Computed values

At the PBEsol ΔSCF on r2SCAN+rVV10 geometries level, a surface Y atom (bonded to 5 O, and to O of the adsorbate; 1.4 Å below the adsorbate-free surface's top heavy atom; one of 3 alike) beside reacted acetic acid (split into C2H3O2 (on Y) and H (on O)) on fluorinated bixbyite-type Y2O3(111) with 3.1 F atoms/nm² in bridge sites (areal coverage of 0.52 per square nanometer) (remark: its lab check passed, but had no case like this; other products may be lower; less sure for a transition metal in a compound) shows a ΔEB(Y 3d5/2) relative to the substrate line of 0.49 eV. According to ωB97X-D3(BJ), the reactant complex of the gas-phase abstraction Ir(Me-amd)(CO)2 + O → Ir(CH3NC(CH2)NCH3)(CO)2 + OH (triplet; Me-amd: N,N'-dimethylacetamidinate) has a length of the C–H bond that is cleaved in the reaction of 1.10 angstrom, a Mayer bond order of the C–H bond broken in the reaction of 0.94, a distance between the O and H atoms that become bonded in the reaction of 3.64 angstrom and an O-H Mayer bond order (bond formed by the reaction) of 0.00. At the r2SCAN on r2SCAN+rVV10 geometries level, the adsorbed product of the step O-H* + Ti(NMe2)4 → O-Ti(NMe2)3* + HNMe2 on (010) β-Ga2O3 hydroxylated to 5.8 bridging and 5.8 terminal OH/nm² (areal coverage of 0.73 per square nanometer) (remark: the product may have lower forms) shows a vacuum-level shift upon adsorption (vs. the adsorbate-free surface) of -0.52 eV. According to RPBE//r2SCAN+rVV10, the reaction Sn(OCH3)3* + F* + Si(CH3)3(OCH3)(g) → Sn(OCH3)4* + SiF(CH3)3(g) at a top Sn atom (originally bonded to 6 F) on (001) SnF4 (A = 1.65 nm² per surface cell) (remark: not checked against measurements; a state may be metastable) has a ΔE_rxn for the ligand-uptake step of 0.28 eV. At the r2SCAN on HSE06 geometries level, a S–Li defect pair (S(N)–Li(Al)) in wurtzite AlN (charge +1, spin 1, about Cs symmetry, nucleus: Al with 4 N at 1.88 to 1.90 Å, 4.62 Å from the atom with the most spin, mean of 2 alike) (remark: the isotropic part lacks core polarization) shows an isotropic component of the aluminum-27 hyperfine interaction of 1.70 MHz and an axial part b of the aluminum-27 hyperfine interaction (A∥ = A_iso + 2b) of 0.51 MHz. According to r2SCAN, an O–Y defect pair (O(i)–Y(Al)) in sapphire (Al2O3) (charge +1, C1 symmetry, local vibrational mode: the only one, mainly a stretch of O-O) (remark: its lab check passed, but had no case like this) has a vibrational frequency in the harmonic approximation of 1131 cm⁻¹, a ¹⁸O-labelled mode wavenumber in the harmonic approximation (label replacing the ¹⁶O of the defect) of 1101 cm⁻¹ and a harmonic wavenumber after ¹⁶O → ¹⁸O isotope substitution at an O site 1.35 Å from the defect O atom of 1101 cm⁻¹. At the harmonic transition-state theory on r2SCAN+rVV10//rev-vdW-DF2 level, the reaction Co(EtCp)2* → Co(cyclo[C(CHCH3)CHCHCHCH])(EtCp)* + H* on Si-terminated CoSi2(111) precovered with 8.1 H per nm² (1.49 nm² cell) (remark: the same calculation in rev-vdW-DF2 missed its lab check on clean surfaces' barriers; the layer has a lower arrangement that the search missed; any barrier to entering the layer is left out; may be too fast, as any rise to the separated fragments isn't counted) shows a log10 of the unblocked reaction probability per gas-surface encounter at 300 °C (no blocking by the layer) of -5.3. According to RPBE//rev-vdW-DF2, the elementary step Si3H8* → SiH3SiH2SiH2* + H* on the Co/Si-terminated CoSi(100) surface precovered by 0.6 iPr-dad nm⁻² (1.56 nm² cell, iPr-dad: 1,4-diisopropyl-1,4-diazabutadiene) (remark: the clean surface's value is doubtful; the clean surface's cell may differ in width) has a coverage-induced shift of the transition-state energy from its clean-surface value, both relative to the gas phase of 0.11 eV.